Computed values

crystal & system & functional & height of the Ti atom above its initial position at 83.67 fs [Å] & height of the Ti atom above its initial position at 106.13 fs [Å] & height of the Ti atom above its initial position at 131.39 fs [Å] & height of the Ti atom above its initial position at 159.46 fs [Å] \\
\hline
TiN(100) with each replaced N exchanged for 3 Cl, 2.8 per nm², starting from the bare surface & recoil ejection of Ti from the surface, Ti given 9.7 eV along the outward surface normal, 1 Ti-N and 4 Ti-Cl bonds to the rest of the surface, Δz = 0.48 Å below the highest atom, 0.71 nm² cell, 0 K, single run & r²SCAN molecular dynamics & 3.51 & 4.00 & 4.51 & 5.02 \\